Simulation summary

With r²SCAN+rVV10, we obtain for an adatom of Cl on free-standing monolayer 2H-WS2 (remark: not checked against measurements) a neutral-state formation energy with gaseous Cl2 as the reference phase of 0.49 eV.
Calculations on H-adatom-decorated Ta_W in isolated 1L 2H-WSe2 with rev-vdW-DF2 (remark: the same atoms are lower as another defect; not checked against measurements) yield a formation energy when neutral (from bcc Ta, H2 gas and bcc W) of 0.01 eV.
Calculations on the I adatom defect in free-standing monolayer MoS2 (2H phase) with rev-vdW-DF2 (remark: not checked against measurements) yield an E_f(q = 0), referenced to bulk I of 0.86 eV.